First-principles data

Task: estimate the r2SCAN with HSE06 band edges result for the O self-interstitial (O_i) in Ca4Si2O7F2 (P21/c).
Answer: transition level above valence band (+2/+1) 0.28 eV, transition level below conduction band (+2/+1) 6.17 eV, transition level above valence band (+1/0) 1.00 eV, transition level below conduction band (+1/0) 5.45 eV, transition level above valence band (0/-2) 2.86 eV and transition level below conduction band (0/-2) 3.59 eV

Q: What does r2SCAN with HSE06 band edges give for a Ga-on-Zn antisite defect (Ga_Zn) in AlGaZnO4 (Imma)?
A: The transition level above valence band (+1/0) is 5.05 eV and the transition level below conduction band (+1/0) is 0.05 eV.

Q: What does r2SCAN with HSE06 band edges give for a P vacancy defect (Vac_P) in ordered In0.25Al0.75P (P-43m)?
A: The transition level above valence band (+3/+1) is 0.30 eV, the transition level below conduction band (+3/+1) is 2.11 eV, the transition level above valence band (+1/0) is 1.63 eV, the transition level below conduction band (+1/0) is 0.78 eV, the transition level above valence band (0/-1) is 1.78 eV and the transition level below conduction band (0/-1) is 0.63 eV.

Task: estimate the HSE06 result for the Sc self-interstitial (Sc_i) in yttrium orthoscandate (Ibca).
Answer: transition level above valence band (0/-1) 4.99 eV, transition level below conduction band (0/-1) 0.65 eV, transition level above valence band (-1/-2) 5.17 eV, transition level below conduction band (-1/-2) 0.47 eV, transition level above valence band (-2/-3) 5.38 eV and transition level below conduction band (-2/-3) 0.25 eV

Q: What does r2SCAN with HSE06 band edges give for a N-on-O substitution (N_O) in BaMo4O16P2 (I-42m) (site 8i at 0.13 0.13 0.59)?
A: The transition level above valence band (0/-1) is 1.98 eV and the transition level below conduction band (0/-1) is 1.24 eV.

Q: What does HSE06 give for C on S's site next to W on Mo's site in 2H-MoS2 (P63/mmc) (remark: at or just beyond a band edge in HSE06)?
A: The transition level above valence band (-1/-2) is 1.44 eV and the transition level below conduction band (-1/-2) is 0.00 eV.

Q: What does r2SCAN with HSE06 band edges give for a La-on-Sr substitution (La_Sr) in brownmillerite-type In2Sr2O5?
A: The transition level above valence band (+1/0) is 2.28 eV and the transition level below conduction band (+1/0) is 0.03 eV.

Q: What does DD-RSH-CAM give for Nb on Zr's site in Zr3SiO8 (I-42m) (site 4d at 0 0.5 0.25)?
A: The transition level above valence band (+1/0) is 4.23 eV, the transition level below conduction band (+1/0) is 2.52 eV, the transition level above valence band (0/-1) is 4.91 eV and the transition level below conduction band (0/-1) is 1.84 eV.

In the lab, ZnSe (F-43m) shows a defect level above the valence band of 114 meV (for Li, acceptor, cation site) and a defect level above the valence band of 114 meV (for Li, acceptor).
Task: estimate the r2SCAN with HSE06 band edges result for Li on Zn's site in zinc-blende ZnSe (F-43m).
Answer: transition level above valence band (0/-1) 0.11 eV and transition level below conduction band (0/-1) 2.31 eV

Task: estimate the HSE06 result for a Zn vacancy defect (Vac_Zn) in Zn2MgO3 (Imm2) (remark: further charges may be stable).
Answer: transition level above valence band (-1/-2) 1.73 eV and transition level below conduction band (-1/-2) 1.48 eV

Q: What does r2SCAN give for the W-Si pair (W_Hf–Si_Hf) in baddeleyite-type hafnium(IV) oxide (remark: some electrons of Si_Hf–W_Hf(-3) may be the host's own)?
A: The transition level above valence band (-2/-3) is 4.74 eV and the transition level above valence band (-3/-4) is 4.81 eV.

Q: What does DD-RSH-CAM give for an Al-on-Zn substitution (Al_Zn) in BeZn3O4 (Pmn21) (site 4b at 0.25 0.33 0.5)?
A: The transition level above valence band (+1/0) is 5.02 eV and the transition level below conduction band (+1/0) is 0.06 eV.

Task: estimate the r2SCAN with HSE06 band edges result for interstitial H (H_i) in Hf3Ba4O10 (I4/mmm).
Answer: transition level above valence band (+1/-1) 3.25 eV and transition level below conduction band (+1/-1) 1.94 eV

Q: What does HSE06 give for interstitial H in half-Heusler YPdBi (F-43m)?
A: The transition level above valence band (0/-1) is 0.00 eV and the transition level below conduction band (0/-1) is 0.30 eV.

Q: What does HSE06 give for the S self-interstitial (S_i) in copper silver sulfide (Cmcm) (remark: further charges may be stable)?
A: The transition level above valence band (0/-2) is 0.92 eV and the transition level below conduction band (0/-2) is 0.11 eV.

Task: estimate the HSE06 result for a Sr vacancy defect (Vac_Sr) in strontium yttrate (Fd-3m).
Answer: transition level above valence band (+4/+3) 0.60 eV, transition level below conduction band (+4/+3) 4.67 eV, transition level above valence band (-1/-2) 1.37 eV and transition level below conduction band (-1/-2) 3.91 eV

Q: What does HSE06 give for F on S's site in Cs3AsS4 (Pnma) (site 4c at 0.21 0.25 0.75)?
A: The transition level above valence band (+1/-1) is 1.89 eV and the transition level below conduction band (+1/-1) is 1.59 eV.

Q: What does r2SCAN+rVV10 with HSE06 band edges give for a Br-on-Te substitution (Br_Te) in ZrGeTe4 (Cmc21) (site 4a at 0 0.22 0.42)?
A: The transition level above valence band (+1/0) is 0.72 eV and the transition level below conduction band (+1/0) is 0.02 eV.

Q: What does HSE06 give for Al on Zr's site in Fr2ZrW3O12 (C2)?
A: The transition level above valence band (+2/+1) is 1.41 eV, the transition level below conduction band (+2/+1) is 2.98 eV, the transition level above valence band (+1/-1) is 1.45 eV and the transition level below conduction band (+1/-1) is 2.94 eV.

Task: estimate the HSE06 result for a C-on-O substitution (C_O) in Ag6SiO8Se (I41/amd) (site 16h at 0 0.06 0.82).
Answer: transition level above valence band (+1/0) 0.09 eV and transition level below conduction band (+1/0) 0.72 eV

Task: estimate the HSE06 result for F on Te's site in Rb2TbScTe4 (P2/m) (site 2m at 0.24 0 0.7) (remark: 4f levels left out).
Answer: transition level above valence band (+1/0) 1.66 eV and transition level below conduction band (+1/0) 0.05 eV

Q: What does HSE06 give for a Ti-on-Na antisite defect (Ti_Na) in TiNaCsO3 (Cmcm) (remark: further charges may be stable)?
A: The transition level above valence band (+3/+2) is 2.81 eV, the transition level below conduction band (+3/+2) is 2.35 eV, the transition level above valence band (+2/+1) is 3.97 eV, the transition level below conduction band (+2/+1) is 1.20 eV, the transition level above valence band (+1/-1) is 4.60 eV and the transition level below conduction band (+1/-1) is 0.56 eV.

Q: What does r2SCAN with HSE06 band edges give for a Pm-on-Hg substitution (Pm_Hg) in BeHgSe2 (Pna21) (remark: 4f levels left out)?
A: The transition level above valence band (+1/-1) is 1.79 eV and the transition level below conduction band (+1/-1) is 0.12 eV.

Q: What does r2SCAN with HSE06 band edges give for a F-on-S substitution (F_S) in ZnAg2SiS4 (Pc) (site 2a at 0.82 0.34 0.72)?
A: The transition level above valence band (+1/-1) is 2.38 eV and the transition level below conduction band (+1/-1) is 0.57 eV.